First-principles data

r²SCAN0 gives RbLi3F4 [P-62c] a magnetic moment per atom of 0.0 μB per atom.
r2SCAN meta-GGA predicts that Ta3Os [Fm-3m] has a magnetic moment per atom of 0.0 μB per atom.
r²SCAN+rVV10 predicts that BaCu2GeS4 [I222] has a magnetic moment per atom of 0.0 μB per atom.
r2SCAN meta-GGA predicts that beta-cristobalite SiO2 [Fd-3m, cubic] has a magnetic moment per atom of 0.0 μB per atom.
r2SCAN meta-GGA predicts that MnHfO3 [R-3, rhombohedral] has a magnetic moment per atom of 0.0 μB per atom.
HSE06 hybrid DFT gives GdZnPO [R-3m, rhombohedral] a magnetic moment per atom of 0.0 μB per atom.
PBE+D3 gives (S2Cl3)2(SO4) [C2, monoclinic] a magnetic moment per atom of 0.0 μB per atom.
r²SCANh gives Ra2LaTaO6 [C2/m] a magnetic moment per atom of 0.0 μB per atom.